Formula, Space group, Case, Theory, Result
PtPdGeSi (100) surface, "Pmn21, #31", d_slab = 3.6 Å, r2SCAN, nearest-neighbor distance averaged over all atoms 2.417 Å; extent of the slab's atomic coordinates along the surface normal 2.865 Å; shortest interatomic distance d_min 2.375 Å
CdI2-type hafnium diselenide, -, "free-standing 2D crystal, layer count 3", r²SCAN+D3(BJ), nearest-neighbor distance averaged over all atoms 2.663 Å; height difference Δz between the highest and lowest atoms 15.55 Å; average spacing between adjacent layers 6.222 Å